crystal & symmetry & case & functional & result \\
\hline
stannite-type Cu2ZnSiTe4 & - & - & r2SCAN+rVV10 & donor level depth E_C − E_D (hydrogenic model) 18.7 meV; a_B* of a hydrogen-like donor 30.3 Å; static dielectric constant for point-charge screening 12.7 \\
Ga2GeSe & I-42d, no. 122 & - & HSE06+D3 & volume per atom 23 Å³/atom \\
YAlC & Cmcm, no. 63 & - & r2SCAN+rVV10 & density ρ 4.35 g/cm^3; E_compound − E_competing phases 5 meV/atom; cohesive energy per atom 5.80 eV atom⁻¹; density of states at the Fermi level 0.12 per eV per atom \\
Ca7V3N9 & P21/m, no. 11 & titanium incorporated on the vanadium sublattice (Ti_V) & the study of a defect in HSE06 (with r2SCAN's lattice and size correction) & HSE06 defect acceptor level above the VBM 0.54 eV; HSE06 depth of the defect's deepest level from the nearer band edge 0.54 eV \\
IrAl31Bi16Sb16 & C2, no. 5 & - & r2SCAN+rVV10 & shear modulus G 26 GPa; Young's modulus (Y) 66 GPa \\
CrVO4-type TiPO4 & - & - & r2SCAN+U & calculated smallest direct band-gap energy E_g,dir 2.25 eV \\
Ca2Sn3O8 & R-3m, no. 166 & - & hybrid DFT (HSE06) & calculated band gap 4.2 eV \\
La5CuPb3 & P63/mcm, no. 193 & - & DFT (r2SCAN) & site magnetic moment (max.) 0.31 Bohr magnetons; magnetisation μ_0M 0.08 T; Fermi-level spin polarization magnitude 64 %; lowest energy among non-FM spin configurations, referenced to FM 11 meV per magnetic atom \\
SrAg2GeTe4 & I222, no. 23 & - & r2SCAN+rVV10 & incompressibility 34 GPa \\
SnO & Pmn21 & - & r2SCAN+rVV10 & interlayer sliding barrier 5.57 meV Å⁻²; energy barrier for interlayer sliding at the more resistant gap if two exist 5.57 meV Å⁻² \\
Ba2TbNbO6 & I4/m, no. 87 & - & DFT (r2SCAN) & density ρ 6.80 g/cm^3 \\
TlSO3F & Pnma & - & hybrid DFT (HSE06) & net magnetization 0.0 μB per atom \\
TlSc4S3 & P63/mmc, no. 194 & - & DFT (r2SCAN) & density ρ 5.14 g/cm^3; E_compound − E_competing phases 3 meV/atom; cohesive energy per atom 5.08 eV atom⁻¹; density of states at the Fermi level 0.52 per eV per atom \\
Ba8Zn7Pd(CO3)8F16 & P-6, no. 174 & - & DFT (r2SCAN) & incompressibility 70 GPa \\
La3Ga(221) & Pm-3m, no. 221 & - & DFT (r2SCAN) & surface energy per unit area 0.8 J m⁻² \\
Pb16MnTi15O48 & Fm-3m, no. 225 & - & r2SCANh & volume per atom 12 Å³/atom \\